LuSbO4 (P21/c) | PBE | magnetic moment: 0.00 μ_B/atom
Ho5In3 (I4/m) | r²SCAN (remark: 4f moments left out; the magnetic order is undecided) | magnetic moment: 0.15 μ_B/atom
MgTe (Fm-3m) | HSE06 | magnetic moment: 0.00 μ_B/atom
TiNb4Be2Si (I4/mcm) | r²SCAN | magnetic moment: 0.00 μ_B/atom
Ta2WIr3Ge3 (Imm2) | PBE | magnetic moment: 0.00 μ_B/atom
NaBaN (P-1) | r2SCAN+rVV10 | magnetic moment: 0.00 μ_B/atom
TlAgSe (P-62m) | PBE | magnetic moment: 0.00 μ_B/atom
LiNi3Ti2O9 (P1) | r2SCAN+U | magnetic moment: 0.20 μ_B/atom
Na6Sn2S7 (C2/c) | r²SCAN | magnetic moment: 0.00 μ_B/atom
Ba4Mn3O9 (Imm2) | r²SCAN | magnetic moment: 0.00 μ_B/atom
ErRh3Ir3Ge4 (P-6m2) | r²SCAN (remark: 4f moments left out) | magnetic moment: 0.00 μ_B/atom
Ti3IrN (Pm-3m) | r²SCAN | magnetic moment: 0.00 μ_B/atom
thallium antimony telluride (TlSbTe2) (R-3m) | PBE | magnetic moment: 0.00 μ_B/atom
ThPb (Cmcm) | r²SCAN | magnetic moment: 0.00 μ_B/atom
GdReO4Br2 (I-4m2) | r2SCAN+rVV10 | magnetic moment: 0.00 μ_B/atom
NaGaH3 (C2/m) | r²SCAN | magnetic moment: 0.00 μ_B/atom